Calculated properties

crystal  symmetry  method  result
Gd2Cu(SO4)2(TeO3)2  P-1  r2SCAN+U  oxygen 2p occupation number per atom 4.9; band center ε_2p − E_VBM of occupied O states -2.95 eV
C4H8N2O6U  No. 15  r2SCAN+rVV10  minimum N–H interatomic distance 1.02 Å; minimum H–C interatomic distance 1.09 Å; minimum C–O interatomic distance 1.28 Å; minimum N–O interatomic distance 1.35 Å; minimum U–O interatomic distance 1.78 Å